First-principles data

| compound | symmetry | case | method | N(E) within ~0.4 eV of EF [states/eV per atom] |
|---|---|---|---|---|
| triclinic Pd₂Cu₁₃ | P1̄, #2 | (001) biaxial strain, ε∥ = +3%, ε⊥ = 0 | GAM | 0.319 |
| monoclinic BaGaP₂O₈ | C2/m, #12 | - | r²SCAN | 0.685 |